DFT results

HfSe2 (space group P6_3/mmc) / LDA (remark: doubtful) / D(E) averaged from about 0.2 eV below to about 0.2 eV above EF: 0.186 states/eV per atom
CoCu2 (space group I4/mmm), biaxially strained by +1% in the (110) plane / vdW-DF-cx / D(E) averaged from about 0.2 eV below to about 0.2 eV above EF: 0.834 states/eV per atom / Fermi-surface average of vF: 3.507 10⁵ m/s / degree of spin polarisation around EF: -61.49 % / largest atomic spin magnetic moment: 1.537 μB / E(ε) − E(0): 0.906 meV atom⁻¹ / ⟨σ∥⟩ (tension positive): 1.398 GPa
AuCuIn2Sn4 (space group P-3m1), -2.4% biaxial strain parallel to (10-10), zero out-of-plane strain / PBE+D3 / D(E) averaged from about 0.2 eV below to about 0.2 eV above EF: 0.354 states/eV per atom
ordered Hf0.5Zr0.5 (space group P-6m2) / r2SCAN / D(E) averaged from about 0.2 eV below to about 0.2 eV above EF: 0.756 states/eV per atom / Fermi-surface average of vF: 3.720 10⁵ m/s
TaWVP3 (space group Cm) / PBEsol+SOC / D(E) averaged from about 0.2 eV below to about 0.2 eV above EF: 0.423 states/eV per atom
Hf3V2N5 (space group R-3m) / PBE (remark: doubtful) / D(E) averaged from about 0.2 eV below to about 0.2 eV above EF: 0.510 states/eV per atom / degree of spin polarisation around EF: 21.41 % / largest atomic spin magnetic moment: 0.678 μB
WReSSe3 (space group P3m1) / LDA / D(E) averaged from about 0.2 eV below to about 0.2 eV above EF: 0.460 states/eV per atom
AlB2-type ScB2 / WC / D(E) averaged from about 0.2 eV below to about 0.2 eV above EF: 0.308 states/eV per atom / Fermi-surface average of vF: 6.018 10⁵ m/s
MnCo6Pt (space group P4/mmm), +1.5% biaxial strain parallel to (100), zero out-of-plane strain / PBE+rVV10L (remark: doubtful: the average over energy may be far from the value at the Fermi level itself, and can even change the other way) / D(E) averaged from about 0.2 eV below to about 0.2 eV above EF: 1.519 states/eV per atom / degree of spin polarisation around EF: -28.16 %
Ti4VC5 (space group R-3m) / PBE / D(E) averaged from about 0.2 eV below to about 0.2 eV above EF: 0.263 states/eV per atom
TaMoCN (space group P3m1), +2.4% shear deformation between [0001] and [1-100] / PBEsol / D(E) averaged from about 0.2 eV below to about 0.2 eV above EF: 0.259 states/eV per atom / Fermi-surface average of vF: 3.645 10⁵ m/s / E(ε) − E(0): 5.116 meV atom⁻¹ / stress in shear: 6.531 GPa
MnSnBi (space group Fmmm), -2.25% biaxial strain in the (010) plane / WC / D(E) averaged from about 0.2 eV below to about 0.2 eV above EF: 0.601 states/eV per atom / degree of spin polarisation around EF: -12.99 % / largest atomic spin magnetic moment: 3.125 μB
LaTe3, two-dimensional (2D) nanosheet, -1% in-plane biaxial strain / PBE (remark: doubtful) / D(E) averaged from about 0.2 eV below to about 0.2 eV above EF: 0.214 states/eV per atom / E(ε) − E(0): 2.378 meV atom⁻¹
ordered VSe0.5S0.5 (space group C2/m) / rev-vdW-DF2 / D(E) averaged from about 0.2 eV below to about 0.2 eV above EF: 0.979 states/eV per atom
LiTlSnSb2 (space group P-4m2) / SCAN / D(E) averaged from about 0.2 eV below to about 0.2 eV above EF: 0.291 states/eV per atom
ordered PdNiGe0.5Si1.5 (space group Pm), +1.5% biaxial strain parallel to (001), zero out-of-plane strain / PBEsol / D(E) averaged from about 0.2 eV below to about 0.2 eV above EF: 0.325 states/eV per atom / E(ε) − E(0): 6.896 meV atom⁻¹ / ⟨σ∥⟩ (tension positive): 5.321 GPa